With PBEsol, we obtain for Ga at the Σ17 (410) symmetric tilt grain boundary ([001] tilt axis) in fcc Cu (areal solute density 1/0.79 nm⁻²) (remark: only its sign in r2SCAN was checked against measurements) a Rice-Wang change in the work of separation per solute atom (negative if embrittling) (solute at its most stable site on either fracture surface) of -0.31 eV.
With PBEsol, we obtain for the Mg_W substitutional defect at the (114) symmetric [1-10]-tilt grain boundary in C11b WSi2 (areal solute density 1/0.82 nm⁻²) (remark: not checked against measurements) a Rice-Wang change in the work of separation per solute atom (negative if embrittling) (solute at its most stable site on either fracture surface) of -1.96 eV.
Calculations on interstitial copper at the (11-22) twin boundary in TaN (WC structure type) (areal solute density 1/0.84 nm⁻²) with RPBE (remark: not checked against measurements) yield a Rice-Wang change in the work of separation per solute atom (negative if embrittling) (solute at its most stable site on either fracture surface) of 0.01 eV.
With RPBE, we obtain for yttrium at the Σ13 (510)[001] symmetric tilt boundary of body-centered cubic Mo (areal solute density 1/0.76 nm⁻²) (remark: only its sign in r2SCAN was checked against measurements) a Rice-Wang change in the work of separation per solute atom (negative if embrittling) (solute at its most stable site on either fracture surface) of -1.25 eV.
Calculations on the Zn-doped coincidence interface between Ru(0001) and Ti(0001) (1.01 nm² of interface per solute atom, supercell with 16:13 surface cells, rotation angle 13.9°, in-plane strains in Ti of 2.2% and 2.2%) with PBEsol (remark: the same calculation in r2SCAN missed its lab check; an idealized interface, with no sites tried inside the Ti; the conductor would break within itself first) yield a Rice-Wang change in the work of separation per solute atom (negative if embrittling) (solute on the Ti fracture surface) of -0.32 eV.
Calculations on Mn-for-Ti substitutional defect at the coincidence heterointerface between C54 TiSi2(001) and bcc Ta(110) (one impurity atom per 1.18 nm², supercell of 6:15 surface unit cells, 10.7° in-plane rotation, 1.6% and 0.2% strain applied to tantalum, indexed with a < b < c) with PBEsol (remark: the same calculation in r2SCAN missed its lab check; an idealized interface, with no sites tried inside the Ta; the conductor would break within itself first) yield a Rice-Wang change in the work of separation per solute atom (negative if embrittling) (solute on the Ta fracture surface) of 2.35 eV.
Calculations on O at the Mo(110)/bilayer graphene coincidence interface (area per solute 1.12 nm², commensurate at 16:22 surface cells, twist angle of 6.2°, in-plane strains of -0.1% and -2.6% in the graphene) with r2SCAN+rVV10 (remark: the same calculation in r2SCAN missed its lab check; an idealized interface, with no sites tried inside the graphene) yield a Rice-Wang change in the work of separation per solute atom (negative if embrittling) (solute on the Mo fracture surface) of -1.02 eV and a change in the work of separation per area (solute on the Mo fracture surface) of -0.15 J/m².
Calculations on tantalum impurity at the CSL Σ9 (114)[1-10] symmetric tilt boundary in fcc iridium (areal solute density 1/1.25 nm⁻²) with RPBE (remark: only its sign in r2SCAN was checked against measurements; the parted cell's thin grains changed as it relaxed) yield a Rice-Wang change in the work of separation per solute atom (negative if embrittling) (solute left where the cleavage finds it) of 0.71 eV.